Computed values

r²SCAN run on BaNiIO6 (space group P312) finished: mean Bader charge (Ba) = 1.72 e, mean Bader charge (Ni) = 1.47 e, mean Bader charge (I) = 3.59 e, mean Bader charge (O) = -1.13 e
r2SCAN+U run on CsUCl5 (space group C2/c) finished: band centre from the valence band top (filled shells, Cl 3p) = -2.27 eV
r2SCAN+rVV10 shifted to the HSE06 gap run on cesium strontium cadmium antimonide (Cs2SrCdSb2) (space group Pmc2_1) finished: refractive index at 589 nm (along a) = 4.04, refractive index at 589 nm (along b) = 3.59, refractive index at 589 nm (along c) = 3.79
r²SCAN run on GdTb(PO4)2 (space group I-4m2) (remark: 4f levels left out) finished: computed band gap = 5.16 eV
r²SCAN run on Ba4CaMg (space group P4/mmm) finished: nearest neighbours (Ba–Mg) = 3.78 Å, nearest neighbours (Ba–Ca) = 4.20 Å
r²SCAN run on La(SH)S (space group P2_1/m) finished: mean Bader basin volume (La) = 21.5 Å³, mean Bader basin volume (H) = 6.8 Å³, mean Bader basin volume (S) = 30.6 Å³
HSE run on magnesium vanadium oxide (Mg4VO5) (space group I4/m) finished: computed band gap = 3.24 eV
r²SCAN run on intermetallic Ca3Mg9Ag2 (space group Immm) finished: width of hyperbolic range = 0.00 eV, mean interband ε2 from 800 to 2500 nm = 38
r²SCAN run on V3SbO9 (space group Cc) finished: bulk over shear modulus = 0.91, longitudinal sound speed = 2.88 km/s, transverse sound speed = 1.92 km/s, mean sound speed = 2.10 km/s, Debye temperature = 244 K, minimum lattice thermal conductivity = 0.57 W/(m K)
r2SCAN+rVV10 run on C11H11Br2NO5 (space group P-1) finished: electron mass (along a) = 3.4 m_e
r²SCAN run on Ti6Ge2Si (space group P-62m) finished: energy of formation = -0.70 eV/atom
r²SCAN run on intermetallic Sr5LaZn6 (space group Cmmm) finished: mean Bader basin volume (Sr) = 21.8 Å³, mean Bader basin volume (La) = 27.2 Å³, mean Bader basin volume (Zn) = 34.7 Å³